Computed values

compound & symmetry & functional & result \\
\hline
C10H12ClNO2 & P-1 & r2SCAN+rVV10 & second-order elastic constant C45 -1.8 GPa; second-order elastic constant C46 1.1 GPa; second-order elastic constant C56 0.7 GPa \\
NaKRb₂Cl₄ & Imma & r2SCAN+rVV10 & Rb 4p orbital occupancy per atom 6.0; Rb 4p-band center vs. VBM (occupied states) -8.28 eV; K 3p orbital occupancy per atom 6.0; K 3p-band center vs. VBM (occupied states) -10.67 eV; Cl 3p orbital occupancy per atom 5.8; Cl 3p-band center vs. VBM (occupied states) -0.47 eV \\